{"formula": "Si(100)-(2×1), with one H on each dimer atom", "case": "etch step (*Si)2(*SiH)SiF + HF(g) + H2O(g) → (*Si)(*SiH)SiF2 + *SiH + H2O(g) (HF breaking the Si-Si back bond, with H2O as the proton's relay; doped with P; P in place of a subsurface Si, two bonds from the site), 1.18 nm² cell", "xc": "HSE06-D3(BJ)//r2SCAN+rVV10", "remark": "for very heavy doping, and the dopant's effect is uncertain by about 0.1 eV; its k-points omit Γ, so the gap may be too wide", "theoretical gap of the thin slab with its surface states (after the step, with any gaseous product gone) [eV]": 1.04, "highest occupied level of the slab (after the step, with any gaseous product gone, relative to vacuum) [eV]": -5.07, "lowest unoccupied level of the slab (after the step, with any gaseous product gone, relative to vacuum) [eV]": -4.03}
{"formula": "amorphous SiO2 with 1.4 free OH per nm²", "case": "etch step (*O)2Si(OH)2 + H2O(g) → (*O)Si(OH)3 + *OH (H2O breaking the Si-O back bond, with a neighbouring group of the surface as the proton's relay; once the site has reacted with 1 H2O), at the Si that starts bonded to O at 1.61, O at 1.63, O at 1.63 and O at 1.64 Å, whose 1.63 Å bond breaks, 1.45 nm² cell", "xc": "HSE06-D3(BJ)//r2SCAN+rVV10", "remark": "one patch of a glass that a learned potential made; one site of one small amorphous model; other bonds change too; the surface is metastable, as it has a lower form", "theoretical gap of the thin slab with its surface states (with the products adsorbed) [eV]": 6.67}
{"formula": "Ge(111) with a monolayer of H (one on each outermost Ge atom)", "case": "etch step (*Ge)GeH3 → *GeH + GeH2(g) (GeH2 leaving; once the site has reacted with 2 H2), 1.25 nm² cell", "xc": "HSE06-D3(BJ)//r2SCAN+rVV10", "remark": "its k-points omit Γ, so the gap may be too wide; the saddle covers only part of the step", "theoretical gap of the thin slab with its surface states (at the transition state) [eV]": 1.52}